Calculated properties

polar orthorhombic (Pca21) ZrO2 with Nb on 6.25% of the cation sites and N on 3.12% of the anion sites, stress-free, one quasi-random Zr30Nb2O62N2 cell; DFT-HSE06 (remark: not checked against measurements); arithmetic mean of the Voigt and Reuss bulk moduli 201 GPa; arithmetic mean of the Voigt and Reuss shear moduli 107 GPa
Si32C16O48H32 supercell representing OSG (SiCOH) with one CH2 bridge per three oxygen bridges, reaction Si-O + H2 → Si-H + H-O of one molecule with one Si-O bond, at one 1.63 Å bond picked for a low transition state, with the attacked Si bonded to 3 O and 1 C, and the leaving O to 2 Si at an angle of 127° to the bond; PBE0-D3(BJ) on r2SCAN+rVV10 geometries (remark: not checked against measurements; the glass is a bond-switching model); energy of the pre-reaction complex relative to the gas-phase molecule and the bare glass -0.09 eV